Simulation summary

formula & space group & theory & remark & heat of formation [eV/atom] \\
\hline
C3H5NSe2 & P-1 & OFR2 & doubtful: it includes the strain energy of another functional's geometry & -0.01 \\
Rb2TiF5 & P4/mmm & SevenNet-l3i5 (machine-learned potential) & - & -3.16 \\
CoIrNb2 & R-3m & vdW-DF & doubtful: it includes the strain energy of another functional's geometry & -0.12 \\
Cu2NiBa & R3m & LDA & doubtful: it includes the strain energy of another functional's geometry & 0.01 \\
HfGeO4 & Cmmm & LDA & doubtful: it includes the strain energy of another functional's geometry & -2.86 \\
Sc3Y5As2P6 & R-3m & LDA & doubtful: it includes the strain energy of another functional's geometry & -1.63 \\
Nb10PdPt & C2/m & LDA & doubtful: it includes the strain energy of another functional's geometry & -0.16 \\
MoSeTe & P1 & r2SCAN+D3(BJ) & - & -0.45 \\
MoNb4Ge3 & I4/mcm & r²SCAN & - & -0.49 \\
SrLaCu2In12 & I4/mmm & PET-OMAD-S (machine-learned potential) & - & -0.16 \\
Sn3InNi3 & Cm & MACE-MPA-0 (machine-learned potential) & - & -0.21 \\
Al4CoLa & Cmcm & r²SCAN & - & -0.47 \\
PtSr2H4 & I4/mmm & r²SCAN & - & -0.70 \\
Sn2NiCoIn2 & R3m & MACE-MPA-0 (machine-learned potential) & - & -0.11 \\
CaCrF6 & R-3m & r²SCAN & - & -3.23 \\
SnTiS2Se2 & P-3m1 & rVV10 & - & -0.79 \\